Crystal; Space group; Case; Theory; Remark; Result; expt.
tetragonal HfO2; -; -; PBE0@PBE; -; "calculated max. energy gap near E_F 7.291 eV; calculated gap between the highest occupied and lowest unoccupied levels 7.291 eV"; HfO2 (phase not stated): band gap 6.0 eV (gate oxide)
wurtzite ZnS; P63mc; (11-20) surface, 7.7 Å film; r²SCAN; -; VBM depth below vacuum 6.47 eV; ZnS (phase not stated): ionisation energy 7.5 eV (photothreshold)
ordered inverse spinel Zn2TiO4; -; Au-on-Zn substitution (AuZn) (6-fold site), 1-in-8 replacement; GGA-PBEsol; doubtful: the k-mesh, or the interpolation on it, may be too coarse; "total magnetization of the cell 0.111 μ_B; largest local magnetic moment (spin contribution) 0.049 μ_B"; -
ordered Sc0.5In0.5N; R-3m, no. 166; neutral Sc-on-In antisite defect (ScIn), 32-atom cell, μ_i = μ_i(pure element); LDA; doubtful: it includes the strain energy of another functional's geometry; defect formation energy -4.39 eV; -
Nb3MoCN2 (100) surface; I4mm, no. 107; film thickness 4.4 Å; PET-OMat-S (machine-learned potential); -; γ_surf 1.37 J m⁻²; -
Nb3CN2; P-6m2, no. 187; O-on-C substitution (OC), 1-in-4 replacement; GGA-PBE; doubtful: it includes the strain energy of another functional's geometry; ΔE_sub -3.60 eV; -
SbI3Cl3F5; P1, no. 1; -; PBE+D3(BJ); -; mean nearest-neighbour distance of F 1.974 Å; -
Ni2Cu3; C2/m, no. 12; -; MACE-MPA-0 (machine-learned potential); -; lowest ω_opt(Γ) (< 0 if imaginary) 128.6 cm⁻¹; -
SnIn; C2/m, no. 12; -; PBEsol+SOC; -; "density of electronic states g(E) within roughly 0.2 eV on either side of the Fermi level 0.468 states/eV per atom; mean magnitude of the group velocity on the Fermi surface 12.82 10⁵ m/s"; -
WSSe; R3m, no. 160; free-standing 2D crystal, 1 ML; LDA; doubtful; VBM depth below vacuum 5.33 eV; -
In2S2Se; Cc; Br substituting for S (site 2 of 2), 12.5% Br; GGA-PBEsol; -; "unit-cell edge length a 11.71 Å; cell length b 6.752 Å; cell parameter along the c axis 7.135 Å; average bond length at the dopant site (4 nearest neighbors) 2.964 Å; change in average atomic volume 3.744 %"; -
L10 CoPt; P4/mmm; (110) surface, 11.3 Å film; GGA-PBEsol; -; workfunction 5.21 eV; -
delafossite CuScO2; R-3m, no. 166; neutral Cu-site vacancy (VCu), 28-site supercell; GGA-PBEsol; doubtful; "total magnetization of the cell 1 μ_B; largest local magnetic moment (spin contribution) 0.129 μ_B"; -
Bi7Sb; R3m, no. 160; -; LDA; -; calculated gap between the highest occupied and lowest unoccupied levels 0.000 eV; -
NbW; P21/m, no. 11; -; GGA-PBE; -; smallest interatomic separation 2.774 Å; -
wurtzite InN (11-20) surface; P63mc, no. 186; film thickness 10.7 Å; PET-OMAD-S (machine-learned potential); -; γ_surf 1.42 J m⁻²; -
GaAlAsSb; R3m; neutral Ga vacancy, under +0.8% of biaxial strain in the (0001) plane (on the ordered crystal's own axes), 28-atom cell, from the pure elements; MACE-MPA-0+D3(BJ) (machine-learned potential); -; defect formation energy 1.89 eV; -
ThBiSe; P4/nmm; (101) surface, 11.6 Å film; r²SCAN; -; calculated VBM–CBM gap 0.00 eV; -
CoNiGe2 (010) surface; Pmn21, no. 31; film thickness 16.0 Å; PET-OMat-S (machine-learned potential); -; γ_surf 1.89 J m⁻²; -
ordered In0.5Al0.5As0.5Sb0.5; R3m, no. 160; neutral In-on-Al antisite defect (InAl), 28-atom cell, μ_i = μ_i(pure element); GGA-PBE; -; defect formation energy 0.06 eV; -
zinc-blende GaP; F-43m; (110) surface, 5.8 Å film; rSCAN; -; calculated VBM–CBM gap 0.73 eV; bulk GaP (cubic, F-43m): band gap 2.26 eV (300 K)
TaNbC; P3m1, no. 156; -; GGA-PBEsol; -; "unit-cell edge length a 3.102 Å; cell parameter along the c axis 4.934 Å; ρ 11.55 g/cm3; average nearest-neighbor distance 2.179 Å; smallest interatomic separation 2.177 Å"; -
Ca2Si3C; R32, no. 155; P-on-C substitution (PC), 1-in-4 replacement; PET-OMat-S (machine-learned potential); -; ΔE_sub -1.60 eV; -
Mo; Im-3m; (001) surface, 7.9 Å film; LDA; -; workfunction 4.26 eV; work function 4.4 eV (single crystal, (001) face)